rhombohedral SbGa3P3As (R3m) was studied in LDA, where its density of states within about 0.2 eV of the Fermi level equals 0.338 states/eV per atom. Within PBEsol, cubic ScN ([111] axis strained uniaxially by +1.5%) is found to have a density of states within about 0.2 eV of the Fermi level of 0.031 states/eV per atom, an energy relative to the unstrained cell of 3.039 meV/atom and a uniaxial stress, positive in tension of 6.049 GPa.